- OH-terminated m-ZrO$_{2}$($\bar{1}$11) (4.5 bridging OH nm⁻²), Hf atom (in C7H11HfN; bonded to N and 5 C, and to 2 O of the surface) of the adsorbed product of the step O-H* + O-Hf(C5H5)(NMe2)2* → (O)2Hf(C5H5)(NMe2)* + HNMe2 (earlier: HfCp(NMe2)3 binds at O-H and loses NMe2 as HNMe2), θ = 0.75 nm⁻²: PBEsol ΔSCF on r²SCAN+rVV10 geometries (remark: not checked against measurements; the product may have lower forms; less sure for a transition metal in a compound) core-level Hf 4f7/2 binding-energy shift (relative to Hf bonded to 3 N and 5 C in gaseous HfCp(NMe2)3) 0.07 eV
- Si(100)-2×1 surface saturated with H–Si–Si–OH dimers, all oriented the same way within a row, Hf atom (in C9H24HfN3; bonded to 3 N, and to O of the surface) of the adsorbed product of the step O-H* + Hf(NEtMe)4 → O-Hf(NEtMe)3* + HNEtMe, θ = 0.85 nm⁻²: r²SCAN ΔSCF on r²SCAN+rVV10 geometries (remark: not checked against measurements; the product may have lower forms; less sure, as electrons probably drifted into a level that the hole pulls down; less sure for a transition metal in a compound) core-level Hf 4f7/2 binding-energy shift (relative to Hf bonded to 4 N in gaseous Hf(NEtMe)4) -0.08 eV, final-state (screening) part of the Hf 4f7/2 shift (relative to Hf bonded to 4 N in gaseous Hf(NEtMe)4) -0.98 eV
- amorphous SiO$_{2}$ with 4.1 OH groups/nm², Hf atom (bonded to 4 N, and to O of the surface) of intact adsorbed Hf(NEtMe)4, θ = 0.69 nm⁻²: PBEsol ΔSCF on r²SCAN+rVV10 geometries (remark: not checked against measurements; one small patch, and a learned potential made the glass; the surface is metastable, as it has a lower form; at best metastable, as a reacted form is lower; less sure for a transition metal in a compound) core-level Hf 4f7/2 binding-energy shift (relative to Hf bonded to 4 N in gaseous Hf(NEtMe)4) 0.61 eV
- F/a-HfO$_{2}$ at 6.7 F atoms nm⁻², surface Hf atom (bonded to 4 O and 2 F, and to O of the adsorbate; 3.4 Å below the adsorbate-free surface's top heavy atom) beside reacted MoO2Cl2 (split into ClMoO2 (on Hf and O) and Cl (on Hf)), θ = 0.84 nm⁻²: r²SCAN ΔSCF on r²SCAN+rVV10 geometries (remark: its lab check passed, but had no case like this; one small patch, and a learned potential made the glass; the surface is metastable, as it has a lower form; other products may be lower; less sure for a transition metal in a compound) core-level Hf 4f7/2 binding-energy shift (relative to the substrate's own line) 0.84 eV, initial-state part of the Hf 4f7/2 shift (relative to the substrate's own line) 0.71 eV, final-state (screening) part of the Hf 4f7/2 shift (relative to the substrate's own line) 0.13 eV
- hydroxyl-covered wurtzite-type ZnO(0001) bearing 5.6 bridge-bonded OH groups per square nanometer, Hf atom (in C6H18HfN3; bonded to 3 N, and to 2 O of the surface) of the adsorbed product of the step O-H* + Hf(NMe2)4 → O-Hf(NMe2)3* + HNMe2, θ = 0.92 nm⁻²: HSE06 ΔSCF on r²SCAN+rVV10 geometries (remark: not checked against measurements; the slab has an unscreened polarization field; the product may have lower forms; less sure for a transition metal in a compound) core-level Hf 4f7/2 binding-energy shift (relative to Hf bonded to 4 N in gaseous Hf(NMe2)4) -1.72 eV
- β-Si3N4(0001) with 6.0 NH2 and 6.0 NH per nm², Hf atom (in C2H11AlHfN3; bonded to 3 N, and to 4 N of the surface) of the adsorbed product of the step Hf-N-H* + AlMe3 → Hf-N-AlMe2* + CH4 (earlier: HfCl4 binds at N-H and loses Cl as HCl, then NH3 replaces the grafted group's Cl with NH2, releasing HCl (three times)), coverage 0.67 per nm²: HSE06 ΔSCF on r²SCAN+rVV10 geometries (remark: not checked against measurements; the product may have lower forms; less sure for a transition metal in a compound) core-level Hf 4f7/2 binding-energy shift (relative to Hf bonded to 4 Cl in gaseous HfCl4) -5.22 eV
- gaseous tetraethoxohafnium (Hf(OEt)4), Hf atom (bonded to 4 O), isolated, in vacuum: PBEsol ΔSCF on r²SCAN+rVV10 geometries (remark: its lab check passed, but lacked some of these elements; less sure for a transition metal in a compound) core-level Hf 4f7/2 binding-energy shift (relative to Hf bonded to 4 Cl in gaseous HfCl4) -2.85 eV
- F/a-Al$_{2}$O$_{3}$ at 7.2 F atoms nm⁻², Hf atom (bonded to 4 Cl, and to F and O of the surface) of intact adsorbed HfCl4, θ = 0.90 nm⁻²: r²SCAN ΔSCF on r²SCAN+rVV10 geometries (remark: not checked against measurements; one small patch, and a learned potential made the glass; the surface is metastable, as it has a lower form; at best metastable, as a reacted form is lower; less sure for a transition metal in a compound) core-level Hf 4f7/2 binding-energy shift (relative to Hf bonded to 4 Cl in gaseous HfCl4) -0.95 eV, initial-state part of the Hf 4f7/2 shift (relative to Hf bonded to 4 Cl in gaseous HfCl4) -0.06 eV, final-state (screening) part of the Hf 4f7/2 shift (relative to Hf bonded to 4 Cl in gaseous HfCl4) -0.89 eV
- (OH + H)/AlN(10$\bar{1}$0) (one Al-OH bond per top Al, one N-H bond per top N), Hf atom (in Cl3Hf; bonded to 3 Cl, and to 2 O of the surface) of the adsorbed product of the step O-H* + HfCl4 → O-HfCl3* + HCl, θ = 1.08 nm⁻²: HSE06 ΔSCF on r²SCAN+rVV10 geometries (remark: not checked against measurements; the surface is metastable, as it has a lower form; the product may have lower forms; less sure for a transition metal in a compound) core-level Hf 4f7/2 binding-energy shift (relative to Hf bonded to 4 Cl in gaseous HfCl4) -2.56 eV
- TiN(111), with a full layer of NH in the places of the next N, Hf atom (in C6H18HfN3; bonded to 3 N, and to 3 N of the surface) of the adsorbed product of the step N-H* + Hf(NMe2)4 → N-Hf(NMe2)3* + HNMe2, coverage 1.08 per nm²: r²SCAN ΔSCF on r²SCAN+rVV10 geometries (remark: not checked against measurements; an idealized termination; the product may have lower forms; less sure for a transition metal in a compound) core-level Hf 4f7/2 binding-energy shift (relative to Hf bonded to 4 N in gaseous Hf(NMe2)4, after adding the adsorbate-free surface's work function) -2.12 eV, initial-state part of the Hf 4f7/2 shift (relative to Hf bonded to 4 N in gaseous Hf(NMe2)4, after adding the adsorbate-free surface's work function) -0.37 eV, final-state (screening) part of the Hf 4f7/2 shift (relative to Hf bonded to 4 N in gaseous Hf(NMe2)4, after adding the adsorbate-free surface's work function) -1.75 eV
- pristine Ru(0001), Hf atom (bonded to 4 F, and to Ru of the surface) of intact adsorbed HfF4, θ = 0.99 nm⁻²: r²SCAN ΔSCF on r²SCAN+rVV10 geometries (remark: not checked against measurements; less sure for a transition metal in a compound) core-level Hf 4f7/2 binding-energy shift (relative to Hf bonded to 4 F in gaseous HfF4, after adding the adsorbate-free surface's work function) -4.37 eV, initial-state part of the Hf 4f7/2 shift (relative to Hf bonded to 4 F in gaseous HfF4, after adding the adsorbate-free surface's work function) -0.58 eV, final-state (screening) part of the Hf 4f7/2 shift (relative to Hf bonded to 4 F in gaseous HfF4, after adding the adsorbate-free surface's work function) -3.79 eV
- pristine W(110), Hf atom (bonded to 3 N and 5 C) of intact adsorbed HfCp(NMe2)3, θ = 0.88 nm⁻²: RPBE ΔSCF on r²SCAN+rVV10 geometries (remark: not checked against measurements; less sure for a transition metal in a compound) core-level Hf 4f7/2 binding-energy shift (relative to Hf bonded to 3 N and 5 C in gaseous HfCp(NMe2)3, after adding the adsorbate-free surface's work function) 0.04 eV
- Mo(110), with half a layer of O in threefold hollows (2×1), Hf atom (in Cl3Hf; bonded to 3 Cl, and to 2 O and Mo of the surface) of the adsorbed product of the step HfCl4 → HfCl3* + Cl*, coverage 0.89 per nm²: r²SCAN ΔSCF on r²SCAN+rVV10 geometries (remark: not checked against measurements; the product may have lower forms; less sure for a transition metal in a compound) core-level Hf 4f7/2 binding-energy shift (relative to Hf bonded to 4 Cl in gaseous HfCl4, after adding the adsorbate-free surface's work function) -2.86 eV, initial-state part of the Hf 4f7/2 shift (relative to Hf bonded to 4 Cl in gaseous HfCl4, after adding the adsorbate-free surface's work function) -0.34 eV, final-state (screening) part of the Hf 4f7/2 shift (relative to Hf bonded to 4 Cl in gaseous HfCl4, after adding the adsorbate-free surface's work function) -2.52 eV